According to PBEsol, the (100) surface of WRu3 [I4/mmm] (7.6 Å film) has a work function of 4.83 eV.

According to r²SCAN, Sb replacing As (Sb_{As}) in Zr5Pb3As [No. 193] (1 in 4) has a substitution energy of 1.57 eV.

According to HSE06, PbF3 [Fm-3m] has a calculated smallest direct gap of 4.194 eV.

At the HSE03 level, a (10-10) slab of CoPt (about 9 Å thick, with Pd for the outermost Pt) shows a work function of 4.93 eV.

At the v2-sregTM level, a (101) slab of BaMg (about 12 Å thick, with La for the outermost Ba) shows a DOS near E_F (about ±0.2 eV) of 1.171 states/eV per atom.

According to HSE06, the (101) surface of Y2Ti2O5S2 [I4/mmm] (3.7 Å film) has a calculated band gap E_g of 2.68 eV. When bulk Y2Ti2O5S2 (I4/mmm) is measured, the band gap is 1.9 eV.

According to PBEsol, RbGaF3 [P-1] has a mean atomic volume of 19.0 A^3/atom.

At the MS1 level, Hf3Ti2In3 [No. 193] shows a calculated band gap E_g of 0.00 eV.

According to PBEsol+DMFT, Cl replacing S (Cl_{S}) (site 4 of 4) in V2TaMoS8 [No. 187] (1 in 24) has a max. long-lived d moment (PM state) of 0.599 Bohr magnetons and a largest instantaneous d-shell magnetic moment of 1.852 Bohr magnetons.

According to PBEsol, a neutral Ni-on-Fe antisite (Ni_{Fe}) (site 3 of 3) in Fe3PtNi4 [No. 47] (32-atom cell) has a DOS near E_F (about ±0.4 eV) of 0.963 states/eV per atom, a spin polarization near E_F of -47.84 %, a total spin magnetic moment of the cell of 42.21 Bohr magnetons and a largest local magnetic moment (spin contribution) of 2.892 Bohr magnetons.

According to r2SCAN+D4, a neutral Ga vacancy (V_{Ga}) (site 2 of 3) in Ga5AlN6 [No. 25] (48-atom cell, from the pure elements) has an energy of formation of 7.65 eV.

According to PBEsol, a (101) film of Ti2WSi2 (about 11 Å thick (on the ordered crystal's own axes), with Zr for the outermost Ti) has a work function of 3.69 eV.

At the rVV10 level, a two-dimensional crystal of CdI2 [No. 164] (4 layers) shows a cleaving energy of 0.28 J m⁻².

According to HSE06, Zr4Mn [I4/m] has a DOS near E_F (about ±0.2 eV) of 0.733 states/eV per atom.

According to r²SCAN, BaSr8MgLa2 [Imm2] has a ΔH_f of 0.13 eV per atom.

According to HSE06, Fe6In2B [P-62m] has a DOS near E_F (about ±0.4 eV) of 0.248 states/eV per atom, a spin polarization near E_F of -1.09 % and a largest local magnetic moment (spin contribution) of 3.066 Bohr magnetons.